formula; symmetry; case; functional; remark; result
LaTi3O7 (lanthanum titanium oxide); No. 11; nitrogen on the oxygen site (N_O) (site 5 of 7), 1 in 28; DFT (r2SCAN); doubtful: a missing or small moment may come from starting with too little spin, or none; density of states within about 0.4 eV of the Fermi level 0.213 states/eV per atom
(101) AlBaSiF surface; No. 129; 11.5 Å film; hybrid DFT (HSE06); doubtful: it includes the strain energy of another functional's geometry; surface energy 0.61 J/m2
ordered Mg0.25Zn0.75Rh; No. 166; neutral rhodium-on-magnesium antisite (Rh_Mg), 32-atom cell; SOGGA11; -; density of states within about 0.4 eV of the Fermi level 0.837 states/eV per atom
LaMoO4F (lanthanum fluoride molybdate); No. 12; sulfur on the oxygen site (S_O) (site 1 of 3), 1 in 16; DFT-PBEsol; -; "theoretical widest gap near the Fermi level 2.812 eV; theoretical gap between filled and empty levels 2.812 eV"
(100) intermetallic W3Al8 surface; No. 12; 4.5 Å film; DFT (r2SCAN); -; work function 4.11 eV
intermetallic WPt6Zn; No. 123; -; r²SCAN+SOC; -; density of states within about 0.4 eV of the Fermi level 0.531 states/eV per atom
Ag2CdSiSeTe3; Cm; (010) surface, 17.5 Å film; DFT (r2SCAN); -; surface energy 0.36 J/m2
TiSn2PtS8 (titanium tin platinum sulfide); No. 10; neutral sulfur monovacancy (V_S) (next to 1 Pt and 2 Sn), 24-atom cell; HSE06+D3(BJ); -; density of states within about 0.4 eV of the Fermi level 0.105 states/eV per atom
lithium niobate-type magnesium titanate; -; -; PBEsol+U; -; electron effective mass 1.83 m_e
Ga2S3; Cmc21; sheet, 2 layers; rVV10; -; ionization potential 6.68 eV
intermetallic Fe4CoPd2Ni; No. 123; neutral interstitial nitrogen (N_i), 32-atom cell; N12; -; "density of states within about 0.4 eV of the Fermi level 0.948 states/eV per atom; spin polarisation near the Fermi level -55.09 %; net spin moment of the cell 52.92 μB; largest spin moment on one atom 2.721 μB"
intermetallic Mg3Zn8Al; No. 160; -; PET-OMat-S (machine-learned potential); -; formation energy -0.07 eV/atom